First-principles data

At the r2SCAN level, a Zn atom (bonded to 4 O; 3.56 Å from the defect) at interstitial H (charge +1; as a hydroxyl; nearest metals In at 2.6 Å, Zn at 2.6 Å, Ga at 2.7 Å, In at 2.8 Å and Zn at 2.8 Å) in amorphous InGaZnO4 with a low mass density of 5.24 g cm⁻³ (remark: such values missed their lab check; a learned potential made the glass) shows a QCC C_Q for Zn-67 of 26.6 MHz and an EFG asymmetry parameter η of 0.54.